Simulation summary

| formula | symmetry | case | method | atomic volume [Å³/atom] |
|---|---|---|---|---|
| GaSnO3 | R-3 | - | r²SCAN | 11 |
| VOF | P4₁2₁2, tetragonal | - | r2SCAN+U | 11 |
| Ti₂Mn₃CdO₈ | C222₁, orthorhombic | - | r2SCAN+U | 12 |
| BiAl3Te6 | P1 | - | r2SCAN+rVV10 | 33 |
| Y2TiSnO6 | P-6m2 | - | r2SCAN+rVV10 | 14 |
| ordered In₂.₅Al₀.₅O₂ | P1̄, triclinic | - | r²SCAN | 17 |
| MoRuPdO₆ | P1, triclinic | - | r²SCAN | 11 |
| WOsSe₅ | P1̄, triclinic | spin-paired calculation | r2SCAN+rVV10 | 21 |